Simulation summary

MgCoO2 (I-42d) by r2SCAN+U => net magnetic moment μ 0.00 μB per atom
HgCd2I6 (F222) by PBE => ΔHf -0.51 eV atom⁻¹